Computed values

Formula & Symmetry & Theory & Electron mobility from full matrix elements [cm²/(V s)] \\
\hline
monoclinic GaAlS$_{3}$ (gallium aluminum sulfide) & Cc, #9 & full matrix elements in PBEsol, on HSE06's bands & 100 \\
tetragonal ZnBeTe$_{2}$ (zinc beryllium telluride) & P$\bar{4}$m2, #115 & full matrix elements in PBEsol, on HSE06's bands & 290 \\